Calculated properties

At the r2SCAN meta-GGA level, a (110)-oriented surface of Ba2CaRuO6 (barium calcium ruthenium oxide) (space group Fm-3m, cubic) (11.7 Å thick) (remark: not the ground state) shows a mean nearest-neighbor separation of 2.110 Å, a vertical distance between the film's topmost and bottommost nuclei of 11.10 Å and a shortest interatomic distance d_min of 1.767 Å.
At the GGA-PBEsol level, a (10-10)-oriented film of intermetallic La6GaSn2 (~7 Å thick, indexed on the ordered crystal's axes, outermost La replaced by Sc) shows a mean nearest-neighbor separation of 3.020 Å, a thickness between the outermost atoms of 4.395 Å and a nearest-neighbor distance between a substituted site and the rest of the film of 2.964 Å.
At the r2SCAN meta-GGA level, the (10-10) surface of Ca4Pt3Ag (space group R-3m) (4.3 Å film) shows a mean nearest-neighbor separation of 2.821 Å, a vertical distance between the film's topmost and bottommost nuclei of 3.708 Å and a shortest interatomic distance d_min of 2.715 Å.
At the r2SCAN meta-GGA level, the (110) titanium monotelluride surface (space group Pnma, orthorhombic) (9.7 Å thick) shows a mean nearest-neighbor separation of 2.692 Å, a vertical distance between the film's topmost and bottommost nuclei of 9.894 Å and a shortest interatomic distance d_min of 2.617 Å.
According to r2SCAN meta-GGA, a (001)-oriented surface of RuBiAs (ruthenium bismuth arsenide) (space group P2_1/c, monoclinic) (9.0 Å thick) has a mean nearest-neighbor separation of 2.474 Å, a vertical distance between the film's topmost and bottommost nuclei of 7.053 Å and a shortest interatomic distance d_min of 2.312 Å.
At the GGA-PBEsol level, a (100)-oriented surface of AuInTe2 (gold indium telluride) (space group P2_1, monoclinic) (6.8 Å thick) shows a mean nearest-neighbor separation of 2.662 Å, a vertical distance between the film's topmost and bottommost nuclei of 4.284 Å and a shortest interatomic distance d_min of 2.604 Å.
According to GGA-PBEsol, the (11-20) intermetallic Ir2Co5 surface (space group R-3m, rhombohedral) (5.2 Å thick) has a mean nearest-neighbor separation of 2.355 Å, a vertical distance between the film's topmost and bottommost nuclei of 3.724 Å and a shortest interatomic distance d_min of 2.308 Å.
At the r2SCAN meta-GGA level, the (110) intermetallic NbNiAl2 surface (space group P4/mmm, tetragonal) (4.0 Å thick) shows a mean nearest-neighbor separation of 2.503 Å, a vertical distance between the film's topmost and bottommost nuclei of 2.052 Å and a shortest interatomic distance d_min of 2.429 Å.
According to r2SCAN+rVV10, a 2D sheet of ZrSn2PtSe8 (zirconium tin platinum selenide) (space group C2, monoclinic) (1-layer) has a mean nearest-neighbor separation of 2.587 Å, a thickness between the outermost atoms of 3.188 Å, a lattice constant a of 6.458 Å and a lattice parameter b of 7.573 Å.
At the HSE06 hybrid DFT level, the (010) BaI2O6 surface (space group C2/c, monoclinic) (7.9 Å thick) shows a mean nearest-neighbor separation of 1.900 Å, a vertical distance between the film's topmost and bottommost nuclei of 6.602 Å and a shortest interatomic distance d_min of 1.784 Å.
At the r2SCAN meta-GGA level, the (110) intermetallic Sc2RuCo surface (space group Fm-3m, cubic) (8.8 Å thick) shows a mean nearest-neighbor separation of 2.644 Å, a vertical distance between the film's topmost and bottommost nuclei of 6.672 Å and a shortest interatomic distance d_min of 2.582 Å.
According to HSE06 hybrid DFT, the (010) ordered Ga0.4Al0.6P0.8As0.2 surface (space group Imm2, orthorhombic) (3.9 Å thick) has a mean nearest-neighbor separation of 2.298 Å, a vertical distance between the film's topmost and bottommost nuclei of 3.318 Å and a shortest interatomic distance d_min of 2.280 Å.
According to HSE06 hybrid DFT, the (100) surface of In2STe2 (space group Imm2) (4.4 Å film) has a mean nearest-neighbor separation of 2.519 Å, a vertical distance between the film's topmost and bottommost nuclei of 2.597 Å and a shortest interatomic distance d_min of 2.389 Å.
At the r2SCAN meta-GGA level, the (001) intermetallic Mg8Bi surface (space group I4/mmm, tetragonal) (8.9 Å thick) shows a mean nearest-neighbor separation of 3.148 Å, a vertical distance between the film's topmost and bottommost nuclei of 6.834 Å and a shortest interatomic distance d_min of 3.121 Å.
According to GGA-PBEsol, a (100)-oriented film of Ag8Ge (silver germanide) (t ≈ 9 Å, outermost Ag atoms replaced with Zn) has a mean nearest-neighbor separation of 2.634 Å, a thickness between the outermost atoms of 6.625 Å and a nearest-neighbor distance between a substituted site and the rest of the film of 2.614 Å.
At the GGA-PBEsol level, a (111)-oriented film of intermetallic CoPt3 (t ≈ 11 Å, outermost Co atoms replaced with Fe) shows a mean nearest-neighbor separation of 2.671 Å, a thickness between the outermost atoms of 8.860 Å and a nearest-neighbor distance between a substituted site and the rest of the film of 2.683 Å.
According to r2SCAN meta-GGA, a (001)-oriented surface of Ti3VC3 (titanium vanadium carbide) (space group Cmcm, orthorhombic) (4.3 Å thick) has a mean nearest-neighbor separation of 2.017 Å, a vertical distance between the film's topmost and bottommost nuclei of 2.357 Å and a shortest interatomic distance d_min of 1.929 Å.
According to GGA-PBEsol, the (101) intermetallic CoAu5 surface (space group P4/mmm, tetragonal) (11.1 Å thick) has a mean nearest-neighbor separation of 2.645 Å, a vertical distance between the film's topmost and bottommost nuclei of 10.06 Å and a shortest interatomic distance d_min of 2.287 Å.
At the r2SCAN meta-GGA level, the (110) intermetallic Ta2Ru surface (space group P4/mmm, tetragonal) (9.0 Å thick) shows a mean nearest-neighbor separation of 2.678 Å, a vertical distance between the film's topmost and bottommost nuclei of 6.904 Å and a shortest interatomic distance d_min of 2.552 Å.
According to r2SCAN meta-GGA, the (110) intermetallic ScRu2Bi surface (space group Fm-3m, cubic) (4.5 Å thick) has a mean nearest-neighbor separation of 2.561 Å, a vertical distance between the film's topmost and bottommost nuclei of 3.178 Å and a shortest interatomic distance d_min of 2.465 Å.
At the GGA-PBEsol level, the (010) La2C2O surface (space group C2/c, monoclinic) (6.4 Å thick) shows a mean nearest-neighbor separation of 1.945 Å, a vertical distance between the film's topmost and bottommost nuclei of 4.385 Å and a shortest interatomic distance d_min of 1.290 Å.
According to r2SCAN meta-GGA, a (001)-oriented surface of Ba2HfO4 (barium hafnium oxide) (space group I4/mmm, tetragonal) (20.0 Å thick) has a mean nearest-neighbor separation of 2.265 Å, a vertical distance between the film's topmost and bottommost nuclei of 17.64 Å and a shortest interatomic distance d_min of 2.057 Å.
At the GGA-PBEsol level, a (100)-oriented film of intermetallic SrMgAg (~9 Å thick, indexed on the ordered crystal's axes, outermost Ag replaced by Cu) shows a mean nearest-neighbor separation of 2.879 Å, a thickness between the outermost atoms of 6.730 Å and a nearest-neighbor distance between a substituted site and the rest of the film of 2.613 Å.
According to GGA-PBEsol, a (001)-oriented film of intermetallic NbV2Ga2 (~10 Å thick ({110} of the parent tetragonal lattice), outermost V replaced by W) has a mean nearest-neighbor separation of 2.584 Å, a thickness between the outermost atoms of 8.866 Å and a nearest-neighbor distance between a substituted site and the rest of the film of 2.586 Å.
According to r2SCAN meta-GGA, the (010) surface of ScHf2Zr3N6 (space group C2/m) (14.4 Å film) has a mean nearest-neighbor separation of 2.209 Å, a vertical distance between the film's topmost and bottommost nuclei of 12.68 Å and a shortest interatomic distance d_min of 2.129 Å.
At the r2SCAN meta-GGA level, the (100) intermetallic LaGaAl3 surface (space group I4mm, tetragonal) (4.3 Å thick) shows a mean nearest-neighbor separation of 2.761 Å, a vertical distance between the film's topmost and bottommost nuclei of 2.398 Å and a shortest interatomic distance d_min of 2.620 Å.
At the GGA-PBEsol level, a (101)-oriented film of intermetallic TaAl6 (approximately 8 Å thick, {771} in cubic notation, with copper replacing the outermost aluminum) shows a mean nearest-neighbor separation of 2.657 Å, a thickness between the outermost atoms of 7.109 Å and a nearest-neighbor distance between a substituted site and the rest of the film of 2.483 Å.
According to r2SCAN meta-GGA, the (11-20) surface of Mg2LaZn2Sn2 (space group R-3m) (7.0 Å film) has a mean nearest-neighbor separation of 2.835 Å, a vertical distance between the film's topmost and bottommost nuclei of 4.981 Å and a shortest interatomic distance d_min of 2.638 Å.
According to GGA-PBEsol, a (11-20)-oriented surface of Ti2RhNiSb2 (titanium rhodium nickel antimonide) (space group R3m, rhombohedral) (6.3 Å thick) has a mean nearest-neighbor separation of 2.503 Å, a vertical distance between the film's topmost and bottommost nuclei of 4.612 Å and a shortest interatomic distance d_min of 2.409 Å.
According to HSE06 hybrid DFT, the (010) Sr2OTe surface (space group Cmcm, orthorhombic) (14.6 Å thick) has a mean nearest-neighbor separation of 2.622 Å, a vertical distance between the film's topmost and bottommost nuclei of 12.41 Å and a shortest interatomic distance d_min of 2.323 Å.
At the GGA-PBEsol level, the (110) intermetallic Mn5Fe2Ni3 surface (space group P4/mmm, tetragonal) (4.0 Å thick) shows a mean nearest-neighbor separation of 2.407 Å, a vertical distance between the film's topmost and bottommost nuclei of 3.143 Å and a shortest interatomic distance d_min of 2.370 Å.
According to GGA-PBEsol, the (110) intermetallic Pt4Ni4Ga surface (space group I4/mmm, tetragonal) (11.1 Å thick) has a mean nearest-neighbor separation of 2.508 Å, a vertical distance between the film's topmost and bottommost nuclei of 9.063 Å and a shortest interatomic distance d_min of 2.485 Å.